ordered Cd0.5Zn0.5O (P3m1) (+1.5% equibiaxial strain in (0001)) was studied in HSEsol, where its calculated band-gap energy equals 1.4 eV.